Computed values

Ag$_2$CdSiSSe$_3$ in Cm, No. 8, biaxially strained by +1% in the (001) plane by r2SCAN (remark: without LO-TO splitting) → ω$_{max}$(Γ) 468 cm^-1
Pt$_6$CdAg$_3$ in Pm, No. 6, biaxially strained by +2.25% in the (010) plane by HSE12s → calculated band gap E$_g$ 0.00 eV
SrCd$_2$PbTeSe$_3$ in Pm, No. 6 by HSE06 → mean Cd-site bond distance (CN = 6) 3.237 angstrom
La4Sc in R-3m, at 2 GPa by r2SCAN+D3(BJ)-ATM → calculated band gap E$_g$ 0.00 eV